Simulation summary

When In3P2 (P-3m1) is calculated with SOGGA11, the volume per atom is 24 A^3/atom.

We ran HSE06 hybrid DFT on W4C2SiGe (P-6m2) (remark: without LO-TO splitting) and found that its highest-frequency Γ mode without LO–TO splitting is 648 1/cm.